crystal; symmetry; system; theory; remark; result
Ta3Ir; Pm-3n; Pt_Ir, site fraction 1/8; PBEsol; -; density of states within about 0.4 eV of the Fermi energy 0.615 states/eV per atom
CaNiGa6; P4/mmm; V_Ga^0 (9-fold site), 32 atoms/cell; LDA; -; density of states within about 0.4 eV of the Fermi energy 0.320 states/eV per atom
Zr2InN; P63/mmc; Si_In, site fraction 1/8; r2SCAN; -; energy of substitution 0.37 eV
trirutile WV2O6; -; N_O (site 2 of 2), 8.33% N substitution; OFR2; -; "density of states within about 0.4 eV of the Fermi energy 0.408 states/eV per atom; spin polarisation near the Fermi level 95.79 %; net spin magnetic moment per cell 7 μB; largest single-site spin moment (m_max) 1.683 μB"
Au6CuSn12; R-3; -; SevenNet-l3i5 (machine-learned potential); -; "VRH shear modulus G 7.34 GPa; Young's modulus E in the Hill approximation 21.09 GPa; C11 65.84 GPa; C12 50.53 GPa; C13 51.59 GPa; C33 65.84 GPa"
Pd2Au3In3; P31m; Pd_In^0, 24 atoms per supercell, pure elements as reference; PET-OMat-S (machine-learned potential); -; formation enthalpy 0.48 eV
Ca4IrO6; R-3c; Ag_Ir, site fraction 1/4; r2SCAN; -; "unit-cell edge length a 9.392 Å; c lattice constant 11.15 Å; average of the 6 shortest interatomic distances from the doping site 2.191 Å; relative change in volume per atom 1.605 %"
V2NiCu; P4/mmm; (110) surface plane, film thickness 8.8 Å; HSE06; -; electron work function 4.15 eV
3R-NbSe2; R3m; Ta_Nb, 25% Ta substitution; rVV10; doubtful: the cells may differ in a second way, such as a distortion that only some of them made, so their differences needn't come from the stated change; density of states within about 0.4 eV of the Fermi energy 0.714 states/eV per atom
Cu2SiTe3; Cc; (010) surface plane, film thickness 6.2 Å; mBEEF; doubtful: it includes the strain energy of another functional's geometry; surface energy σ 0.27 J/m2
PbGeI4; C2/m; 2D sheet, 2-layer; rVV10; -; valence band maximum below the vacuum level 6.20 eV
Ti3Te; Pm-3m; (111) surface plane, film thickness 14.1 Å; PBEsol; -; surface energy σ 1.36 J/m2